rhombohedral calcium hafnium oxide (space group No. 161) by DFT (r2SCAN) -> mass per unit volume 6.81 g/cm^3, energy above the convex hull of competing phases 16 meV per atom, E_coh 7.03 eV/atom